DFT-r2SCAN gives Sr2Au2Zn3 [C2/m] a width of the hyperbolic frequency range of 0.00 eV and a ⟨ε2^inter⟩ (800–2500 nm) of 39.

DFT-r2SCAN gives VCr2 [Cmcm] (remark: metallic, and in good metals electrons carry most of the heat) a Pugh ratio (K/G) of 1.39, a longitudinal sound velocity of 5.76 km/s, a transverse wave speed cT of 3.49 km/s, an average sound velocity of 3.86 km/s, a Debye temp. of 491 K and a lower limit of lattice thermal conductivity of 1.3 W/m·K.

DFT-r2SCAN gives CsCl-type HoRh an average QTAIM atomic volume of Ho of 15.1 Å3 and an average QTAIM atomic volume of Rh of 23.6 Å3.

DFT-r2SCAN predicts that PaVO4 [Cmmm] has an E_above_hull of 130 meV/atom, an E_coh per atom of 6.98 eV atom⁻¹, a crystallographic density Dx of 7.46 g/cm^3 and a DFT+SOC formation energy of -3.259 eV atom⁻¹.